First-principles data

α-cristobalite SiO2(101) with 4.9 single silanols per nm², band of the Hf-O stretch of OH bonded to Hf (mixed with the bend of OH bonded to Hf and Si; the 2nd highest in wavenumber of 3 such; one mode per cell) at the reacting site after the step O-Hf(C5H5)(OH)2* + H2O → O-Hf(OH)3* + CpH (earlier: HfCp(NMe2)3 binds at O-H and loses NMe2 as HNMe2, then H2O replaces the grafted group's NMe2 with OH, releasing HNMe2 (twice)), 1.6 nm² cell
functional: PBEsol
remark: not checked against measurements; the product may have lower forms; less sure, as it couples to atoms that were held
infrared intensity per cell for polarization perpendicular to the surface: 10 km/mol

β-Si3N4(0001) with NH2 and NH coverages of 6.0 and 6.0 nm⁻², band of the Hf-N stretch of N bonded to two C and Hf (mixed with the skeletal bend at N bonded to two C and Hf; one mode per cell) at the reacting site after the step N-Hf(NH2)(NMe2)2* + NH3 → N-Hf(NH2)2(NMe2)* + HNMe2 (earlier: Hf(NMe2)4 binds at N-H and loses NMe2 as HNMe2, then NH3 replaces the grafted group's NMe2 with NH2, releasing HNMe2), 1.5 nm² supercell
functional: rev-vdW-DF2
remark: not checked against measurements; the product may have lower forms; less sure, as it couples to atoms that were held
infrared intensity per cell for polarization perpendicular to the surface: 0.2 km/mol

Si(100)-(2×1) with 0.5 ML NH2 and 0.5 ML H (one of each on every dimer, NH2 all on one side of the row), band of the twist of NH2 bonded to Hf and Si (one mode per cell) at the reacting site after the step N-H* + Hf(NEtMe)4 → N-Hf(NEtMe)3* + HNEtMe, 1.2 nm² supercell
functional: r2SCAN+rVV10
remark: not checked against measurements; the product may have lower forms
infrared intensity per cell for polarization perpendicular to the surface: 0.1 km/mol

bare Ru(0001), band of the Si-F stretch of F bonded to Si (mixed with the Si-F stretch of F bonded to Ru and Si; the lower in wavenumber of 2 such; one mode per cell) at the reacting site before the step F* + SiF3* → SiF4 (earlier: SiF4 dissociates at its bond to F), 1.0 nm² cell
functional: r2SCAN+rVV10
remark: not checked against measurements
infrared intensity per cell for polarization perpendicular to the surface: 4.3 km/mol

hydroxylated m-HfO2(-111) (2.3 terminal OH and 2.3 μ-OH per nm²), band of the bend of OH bonded to two Hf (the lower in wavenumber of 2 such; one mode per cell) at the reacting site before the step O-H* + GaEt3 → O-GaEt2* + C2H6, 1.3 nm² supercell
functional: r2SCAN+rVV10
remark: not checked against measurements
infrared intensity per cell for polarization perpendicular to the surface: 35 km/mol

amorphous InGaZnO4 with 6.9 OH per nm², band of the O-H stretch of OH bonded to Ga (one mode per cell) at the reacting site before the step O-H* + TiCl4 → O-TiCl3* + HCl, 1.2 nm² cell
functional: PBEsol
remark: not checked against measurements; one small patch, and a learned potential made the glass
infrared intensity per cell for polarization perpendicular to the surface: 11 km/mol

bare (110)-oriented Mo, band of the symmetric C-H stretch of CH3 bonded to C (2 modes per cell) at the reacting site after the step AlMe2(OiPr) → AlMe(OiPr)* + Me*, 1.1 nm² supercell
functional: r2SCAN+rVV10
remark: not checked against measurements; the product may have lower forms
infrared intensity per cell for polarization perpendicular to the surface: 3.2 km/mol

hydroxylated α-Al2O3(0001) surface with 15.3 bridging OH groups per nm², band of the bend of OH bonded to two Al (the highest in wavenumber of 3 such; one mode per cell) at the reacting site after the step O-H* + O-MoF5* → (O)2MoF4* + HF (earlier: MoF6 binds at O-H and loses F as HF), 1.4 nm² supercell
functional: rev-vdW-DF2
remark: not checked against measurements; the product may have lower forms
infrared intensity per cell for polarization perpendicular to the surface: 0.3 km/mol